DFT results

When a Zn atom (bonded to 3 O; 3.21 Å from the defect) at an O vacancy (charge +2; the missing O was bonded to 2 In and 1 Zn; nearest metals Zn at 2.8 Å, In at 2.9 Å, Zn at 3.2 Å, In at 3.3 Å and Ga at 3.6 Å) in a-InGaZnO4 (low density, 5.53 g/cc) is calculated with r²SCAN (remark: such values missed their lab check; a learned potential made the glass), the ⁶⁷Zn quadrupole coupling constant (C_Q) is 47.1 MHz and the η (EFG) is 0.70.